DFT results

amorphous InGaZnO4 (cooled at 270 K/ps), O vacancy (charge +1) / HSE06 on r2SCAN geometries (remark: not checked against measurements; a learned potential made the glass; such forms are almost never the stable ones; some sites may ionize in a larger cell; some sites aren't minima in HSE06; some sites ionize in HSE06) / site-averaged root-mean-square width of the overall ESR hyperfine envelope from In, Ga and H nuclei (26 sites): 205.0 mT / σ of the entire EPR pattern (In, Ga and H hfs), min of 26 sites: 9.4 mT / maximum standard deviation of the full EPR spectrum due to In, Ga and H hyperfine coupling among 26 sites: 576.0 mT / site-to-site scatter (1σ, 26 sites) in the standard deviation of the entire EPR pattern arising from In, Ga and H hyperfine interactions: 163.2 mT
a-InGaZnO (In:Ga:Zn = 3:2:1), O vacancy holding one H (charge 0; as H on metal; the missing O was bonded to 3 In; nearest metals In at 2.0 Å, In at 2.3 Å, In at 2.5 Å, In at 3.0 Å and In at 3.5 Å) / LAK on r2SCAN geometries (remark: not checked against measurements; a learned potential made the glass; it may ionize in a larger cell; this form is never the stable one in HSE06) / rms width of the whole ESR spectrum from In, Ga and H hyperfine coupling: 310.4 mT / standard deviation σ of the entire In, Ga and H hyperfine pattern in ESR after removing the nucleus with the largest contribution: 160.2 mT / PR_spin (fraction of cell, ≈170 atoms): 0.055
Ga₂O₃ (amorphous), O vacancy (charge +1; the missing O was bonded to 3 Ga; nearest metals Ga at 1.7 Å, Ga at 1.9 Å, Ga at 2.1 Å, Ga at 3.0 Å and Ga at 3.5 Å) / HSE06 on r2SCAN geometries (remark: not checked against measurements; a learned potential made the glass; this form is never the stable one in HSE06) / rms width of the whole ESR spectrum from In, Ga and H hyperfine coupling: 70.1 mT / standard deviation σ of the entire In, Ga and H hyperfine pattern in ESR after removing the nucleus with the largest contribution: 13.4 mT / PR_spin (fraction of cell, ≈180 atoms): 0.037
a-InGaZnO (In:Ga:Zn = 3:1:1), O vacancy holding two H (charge +1; as two H on metals; the missing O was bonded to 1 In and 3 Zn; nearest metals Zn at 2.0 Å, Zn at 2.1 Å, In at 2.2 Å, Zn at 2.8 Å and Zn at 3.3 Å) / LAK on r2SCAN geometries (remark: not checked against measurements; a learned potential made the glass; the structure isn't a minimum in HSE06; this form is never the stable one in HSE06) / rms width of the whole ESR spectrum from In, Ga and H hyperfine coupling: 12.0 mT / standard deviation σ of the entire In, Ga and H hyperfine pattern in ESR after removing the nucleus with the largest contribution: 6.8 mT / PR_spin (fraction of cell, ≈170 atoms): 0.071
amorphous In-Ga-O with In:Ga = 1:5, O vacancy (charge +1; the missing O was bonded to 3 Ga; nearest metals Ga at 1.7 Å, Ga at 1.8 Å, Ga at 2.3 Å, Ga at 2.7 Å and Ga at 3.4 Å) / HSE06 on r2SCAN geometries (remark: not checked against measurements; a learned potential made the glass; the structure isn't a minimum in HSE06; this form is never the stable one in HSE06) / rms width of the whole ESR spectrum from In, Ga and H hyperfine coupling: 62.9 mT / standard deviation σ of the entire In, Ga and H hyperfine pattern in ESR after removing the nucleus with the largest contribution: 29.3 mT / PR_spin (fraction of cell, ≈180 atoms): 0.041
amorphous In-Zn-O with In:Zn = 2:1, O vacancy holding one H (charge 0; as H on metal; the missing O was bonded to 3 In; nearest metals In at 2.0 Å, In at 2.0 Å, In at 2.7 Å, In at 3.4 Å and In at 3.5 Å) / LAK on r2SCAN geometries (remark: not checked against measurements; a learned potential made the glass; it may ionize in a larger cell; this form is never the stable one in HSE06) / rms width of the whole ESR spectrum from In, Ga and H hyperfine coupling: 268.1 mT / standard deviation σ of the entire In, Ga and H hyperfine pattern in ESR after removing the nucleus with the largest contribution: 63.3 mT / PR_spin (fraction of cell, ≈170 atoms): 0.052
a-InGaZnO (In:Ga:Zn = 1:1:4), O vacancy (charge +1; the missing O was bonded to 1 In, 1 Ga and 2 Zn; nearest metals Ga at 1.8 Å, Zn at 2.0 Å, In at 2.5 Å, Zn at 2.6 Å and Ga at 3.2 Å) / HSE06 on r2SCAN geometries (remark: not checked against measurements; a learned potential made the glass; this form is never the stable one in HSE06) / rms width of the whole ESR spectrum from In, Ga and H hyperfine coupling: 61.9 mT / standard deviation σ of the entire In, Ga and H hyperfine pattern in ESR after removing the nucleus with the largest contribution: 7.0 mT / PR_spin (fraction of cell, ≈160 atoms): 0.045
amorphous Ga-Zn-O with Ga:Zn = 5:1, O vacancy (charge +1; the missing O was bonded to 2 Ga and 1 Zn; nearest metals Ga at 1.9 Å, Ga at 2.0 Å, Zn at 2.5 Å, Ga at 3.0 Å and Ga at 3.2 Å) / r2SCAN (remark: not checked against measurements; a learned potential made the glass; this form is never the stable one in HSE06) / rms width of the whole ESR spectrum from In, Ga and H hyperfine coupling: 80.8 mT / standard deviation σ of the entire In, Ga and H hyperfine pattern in ESR after removing the nucleus with the largest contribution: 16.7 mT / PR_spin (fraction of cell, ≈170 atoms): 0.039
a-InGaZnO (In:Ga:Zn = 1:3:2), O vacancy (charge +1; the missing O was bonded to 2 Ga and 1 Zn; nearest metals Zn at 2.0 Å, Ga at 2.3 Å, Ga at 2.4 Å, Ga at 3.0 Å and In at 3.4 Å) / HSE06 on r2SCAN geometries (remark: not checked against measurements; a learned potential made the glass; this form is never the stable one in HSE06) / rms width of the whole ESR spectrum from In, Ga and H hyperfine coupling: 277.4 mT / standard deviation σ of the entire In, Ga and H hyperfine pattern in ESR after removing the nucleus with the largest contribution: 31.0 mT / PR_spin (fraction of cell, ≈170 atoms): 0.046
amorphous In-Ga-Zn oxide (In:Ga:Zn = 2:3:1), O vacancy (charge +1; the missing O was bonded to 2 Ga and 1 Zn; nearest metals Ga at 1.8 Å, Zn at 2.1 Å, Ga at 2.2 Å, Zn at 2.8 Å and Ga at 3.2 Å) / r2SCAN (remark: not checked against measurements; a learned potential made the glass; it may ionize in a larger cell; this form is never the stable one in HSE06) / rms width of the whole ESR spectrum from In, Ga and H hyperfine coupling: 108.9 mT / standard deviation σ of the entire In, Ga and H hyperfine pattern in ESR after removing the nucleus with the largest contribution: 24.5 mT / PR_spin (fraction of cell, ≈170 atoms): 0.036
a-InGaZnO (In:Ga:Zn = 1:1:2), O vacancy (charge +1; the missing O was bonded to 1 In, 1 Ga and 2 Zn; nearest metals Zn at 1.8 Å, In at 2.0 Å, Zn at 2.3 Å, Ga at 2.5 Å and Zn at 3.2 Å) / HSE06 on r2SCAN geometries (remark: not checked against measurements; a learned potential made the glass; it may ionize in a larger cell; this form is never the stable one in HSE06) / rms width of the whole ESR spectrum from In, Ga and H hyperfine coupling: 270.4 mT / standard deviation σ of the entire In, Ga and H hyperfine pattern in ESR after removing the nucleus with the largest contribution: 17.6 mT / PR_spin (fraction of cell, ≈160 atoms): 0.057
a-InGaZnO (In:Ga:Zn = 5:1:3), O vacancy (charge +1; the missing O was bonded to 4 In; nearest metals In at 1.9 Å, In at 2.1 Å, In at 2.1 Å, In at 2.5 Å and Zn at 3.2 Å) / r2SCAN (remark: not checked against measurements; a learned potential made the glass; the structure isn't a minimum in HSE06; it may ionize in a larger cell; this form is never the stable one in HSE06) / rms width of the whole ESR spectrum from In, Ga and H hyperfine coupling: 141.8 mT / standard deviation σ of the entire In, Ga and H hyperfine pattern in ESR after removing the nucleus with the largest contribution: 103.8 mT / PR_spin (fraction of cell, ≈170 atoms): 0.121
amorphous In-Ga-O with In:Ga = 2:1, O vacancy holding one H (charge 0; as H on metal; the missing O was bonded to 2 In and 1 Ga; nearest metals In at 1.9 Å, In at 2.0 Å, Ga at 2.7 Å, In at 3.4 Å and In at 3.6 Å) / HSE06 on r2SCAN geometries (remark: not checked against measurements; a learned potential made the glass; it may ionize in a larger cell; this form is never the stable one in HSE06) / rms width of the whole ESR spectrum from In, Ga and H hyperfine coupling: 95.1 mT / standard deviation σ of the entire In, Ga and H hyperfine pattern in ESR after removing the nucleus with the largest contribution: 32.5 mT / PR_spin (fraction of cell, ≈180 atoms): 0.030
amorphous Ga-Zn-O with Ga:Zn = 1:2, O vacancy (charge +1; the missing O was bonded to 4 Zn; nearest metals Zn at 1.8 Å, Zn at 2.4 Å, Zn at 2.5 Å, Zn at 2.5 Å and Ga at 3.2 Å) / r2SCAN (remark: not checked against measurements; a learned potential made the glass; this form is never the stable one in HSE06) / rms width of the whole ESR spectrum from In, Ga and H hyperfine coupling: 2.5 mT / standard deviation σ of the entire In, Ga and H hyperfine pattern in ESR after removing the nucleus with the largest contribution: 2.0 mT / PR_spin (fraction of cell, ≈160 atoms): 0.053
amorphous In-Ga-O with In:Ga = 1:2, O vacancy (charge +1; the missing O was bonded to 1 In and 2 Ga; nearest metals Ga at 1.5 Å, Ga at 1.9 Å, In at 2.4 Å, Ga at 3.5 Å and Ga at 3.5 Å) / LAK on r2SCAN geometries (remark: not checked against measurements; a learned potential made the glass; this form is never the stable one in HSE06) / rms width of the whole ESR spectrum from In, Ga and H hyperfine coupling: 58.8 mT / standard deviation σ of the entire In, Ga and H hyperfine pattern in ESR after removing the nucleus with the largest contribution: 21.8 mT / PR_spin (fraction of cell, ≈180 atoms): 0.047
amorphous In-Ga-O with In:Ga = 1:1, O vacancy (charge +1; the missing O was bonded to 1 In and 2 Ga; nearest metals Ga at 1.7 Å, Ga at 1.8 Å, In at 2.5 Å, In at 3.5 Å and In at 3.8 Å) / HSE06 on r2SCAN geometries (remark: not checked against measurements; a learned potential made the glass; this form is never the stable one in HSE06) / rms width of the whole ESR spectrum from In, Ga and H hyperfine coupling: 61.3 mT / standard deviation σ of the entire In, Ga and H hyperfine pattern in ESR after removing the nucleus with the largest contribution: 27.0 mT / PR_spin (fraction of cell, ≈180 atoms): 0.039